DFT results

When substitutional Sb on the S site (next to 3 Ta) in TaWS2Se2 (#156) (1 out of 8) is calculated with PBE+D3(BJ), the substitution energy E_sub is 2.6 eV.
We ran PBE+D4 on substitutional O on the Br site in Al2Se2ClBr (#25) (at a (001) biaxial strain of -1.2% (ordered structure's axes), site fraction 1/4) (remark: doubtful: it includes the strain energy of another functional's geometry) and found that its substitution energy E_sub is -0.9 eV.
When substitutional Cu on the Ge site in Co3NiGeSi3 (#146) (1 out of 4) is calculated with DFT-PBEsol, the substitution energy E_sub is -0.1 eV.
When substitutional In on the Hg site in wurtzite HgS (#186) (1 out of 18) is calculated with DFT-r2SCAN (remark: doubtful: it includes the strain energy of another functional's geometry), the substitution energy E_sub is -0.9 eV.
When Cd substituting for B in calcite-type GaBO3 (R-3c) (1 in 8) is calculated with SevenNet-l3i5 (machine-learned potential), the substitution energy E_sub is 7.8 eV.
When substitutional N on the S site in Hf2SSeTe2 (#156) (1 out of 4) is calculated with PBE+D3(BJ) (remark: doubtful), the substitution energy E_sub is 0.7 eV.
We ran DFT-PBEsol on substitutional B on the C site in Si7C (#215) (1 out of 4) (remark: doubtful: it includes the strain energy of another functional's geometry) and found that its substitution energy E_sub is -0.8 eV.
We ran DFT-r2SCAN on substitutional O on the N site in Zr3N2 (#167) (1 out of 12) and found that its substitution energy E_sub is -2.0 eV.
We ran DFT-r2SCAN on substitutional Ga on the Sn site in PbSnSSe (#160) (1 out of 7) (remark: doubtful) and found that its substitution energy E_sub is 0.3 eV.
We ran DFT-PBEsol on substitutional Sn on the Nb site in Hf5NbC6 (#164) (1 out of 4) and found that its substitution energy E_sub is 5.4 eV.
When Cl substituting for Te in Mo2SSe2Te (P3m1) (under +1.6% of biaxial strain in the (0001) plane, 1 in 4) is calculated with optB86b-vdW (remark: doubtful: it includes the strain energy of another functional's geometry), the substitution energy E_sub is -0.4 eV.
We ran MS2 on substitutional In on the Pb site in a sheet of PbSb2Te4 (1 out of 4) (remark: doubtful: it includes the strain energy of another functional's geometry) and found that its substitution energy E_sub is 0.4 eV.
When substitutional C on the N site (next to 4 Hf and 2 Ti) in HfTiN2 (#123) (1 out of 16) is calculated with DFT-PBE, the substitution energy E_sub is 1.3 eV.
We ran PET-OMat-S (machine-learned potential) on substitutional Sb on the Ge site in Ti4Si3Ge (#69) (1 out of 4) and found that its substitution energy E_sub is 0.9 eV.
When substitutional Sn on the Nb site in Ti2NbN3 (#139) (1 out of 5) is calculated with DFT-PBEsol, the substitution energy E_sub is 5.2 eV.
We ran r²SCAN+SOC on substitutional Nb on the Zr site in HfZrN (#31) (1 out of 8) (remark: doubtful: it includes the strain energy of another functional's geometry) and found that its substitution energy E_sub is 0.5 eV.